Computed values

formula, symmetry, system, functional, remark, result
monoclinic MoGd2O6, -, -, r²SCAN, -, mean vibrational wavenumber of the Gd sublattice 133 1/cm; mean vibrational wavenumber of the Mo sublattice 284 1/cm; mean vibrational wavenumber of the O sublattice 428 1/cm
Ga2Ca2O2Se3, "P-3m1, No. 164", at 600 K, r2SCAN+rVV10, -, median mean free path Λ of thermal energy carriers 24 nm; median heat-carrier speed 2.4 km s⁻¹; median τ of heat-carrying phonons 9.7 ps
CrBaF5, "P212121, No. 19", -, r2SCAN+U, -, mean Ba on-site force constant 89 N/m; mean Cr on-site force constant 474 N/m; mean F on-site force constant 125 N/m
HfSrF6, "P21/c, No. 14", -, r²SCAN, -, one-dimensional r.m.s. amplitude of vibration of strontium atoms at 298 K 0.108 angstrom; one-dimensional r.m.s. amplitude of vibration of hafnium atoms at 298 K 0.095 angstrom; one-dimensional r.m.s. amplitude of vibration of fluorine atoms at 298 K 0.152 angstrom
Zn2CdO3, "Cc, No. 9", -, r²SCAN, -, temperature coefficient of the band gap at 300 K -0.31 meV/K; zero-point renormalization of the band gap -159 meV; band-gap renormalisation ΔE_g at T = 300 K -216 meV; ΔE_g (0 K → 300 K) -57 meV; average electronic dielectric constant 5.60
Al6Mn, "Cmcm, No. 63", -, r²SCAN, -, thermal expansion coefficient along the a axis at 300 K 13.6 10⁻⁶/K; thermal expansion coefficient along the b axis at 300 K 19.8 10⁻⁶/K; axial thermal expansivity α_c at 300 K 14.8 10⁻⁶/K
Mo2VSe2S4, "P3m1, No. 156", -, r2SCAN+rVV10, "has imaginary modes; may be too low, without LO-TO splitting", upper limit of the phonon spectrum 465 1/cm
AlBaGe, "P-6m2, No. 187", -, r²SCAN, -, (s11 + s12) at T = 0 K 8.01 1/TPa; 0 K compliance matrix element S13 -2.23 1/TPa; 0 K compliance matrix element S33 14.6 1/TPa
BeK4As2, "R-3m, No. 166", -, r2SCAN with spin–orbit coupling, "The undoped crystal's own electrons and holes change the coefficient by 10 μV/K or more up to 10¹⁸ per cm³ at 900 K, and the second set's often at heavier doping and lower temperature too. Those values hang on the gap, and on giving electrons and holes the same relaxation time. r2SCAN usually makes a gap too narrow. HSE06 gives these bands a gap of 1.55 eV; The holes are so heavy that they may hop rather than move in bands, which the calculation assumes", undoped thermopower S at 900 K with relaxation time inversely proportional to the DOS -692 μV/K
Y4C7, P21/c, at 600 K, r²SCAN, -, lattice thermal conductivity (κ_l) along [100] 3.9 W/(m K); lattice contribution to the b-axis thermal conductivity 1.6 W/(m K); κ_ph ∥ c 2.1 W/(m K)
mullite-type Mn2PrO5, -, -, HSE, -, optical dielectric constant 5.27; refractive index n 2.30; optical anisotropy Δn 0.305; normal-incidence reflectivity from ε_∞ 0.154; electronic polarisability 13.3 Å³ per formula unit
CdAl2Cl8, Pc, -, r2SCAN+rVV10, -, energy above hull (E_hull) 20 meV/atom; E_coh 3.48 eV per atom; ρ 2.59 g cm⁻³
MgZnO2, Pna21, holes, HSE06 with spin–orbit coupling, -, thermoelectric power at 600 K and a carrier density of 1e+18 cm⁻³ 803 μV/K; thermoelectric power at 600 K and a carrier density of 1e+19 cm⁻³ 605 μV/K; thermoelectric power at 600 K and a carrier density of 1e+20 cm⁻³ 408 μV/K; thermoelectric power at 600 K and a carrier density of 1e+21 cm⁻³ 221 μV/K
Fe2F5·2H2O, "C2/c, No. 15", -, r2SCAN+U, -, square root of the a-axis mean-square displacement of H at 298 K 0.220 angstrom; rms displacement u_rms of H along [010] at T = 298 K 0.179 angstrom; H c-axis RMS displacement at 298 K 0.169 angstrom; square root of the a-axis mean-square displacement of F at 298 K 0.123 angstrom; rms displacement u_rms of F along [010] at T = 298 K 0.135 angstrom; F c-axis RMS displacement at 298 K 0.113 angstrom
Ti3Cr2Ca3O12, "Ia-3d, No. 230", at 600 K, r2SCAN+U, -, median mean free path Λ of thermal energy carriers 21 nm; median heat-carrier speed 3.9 km s⁻¹; median τ of heat-carrying phonons 4.4 ps
Ag3Rh(PO4)2, C2/m, electrons, r2SCAN with spin–orbit coupling, -, thermoelectric power at 600 K and a carrier density of 1e+18 cm⁻³ -637 μV/K; thermoelectric power at 600 K and a carrier density of 1e+19 cm⁻³ -442 μV/K; thermoelectric power at 600 K and a carrier density of 1e+20 cm⁻³ -271 μV/K; thermoelectric power at 600 K and a carrier density of 1e+21 cm⁻³ -144 μV/K